Calculated properties

Within RPBE on rescaled r2SCAN geometries, an extra S atom in amorphous Ti37Al27C36 (in one cell, at the highest saddle of the easiest endless path, with nearby atoms Al 2.39, Al 2.41, Ti 2.45, Ti 2.45, Ti 2.55, Al 2.74 Å away, without zero-point energy) (remark: not checked against measurements; for H in metallic glasses such barriers are mostly above the measured ones; a learned potential made the glass) is found to have an activation energy of permeation (per atom, from triplet S2 gas) of 0.33 eV.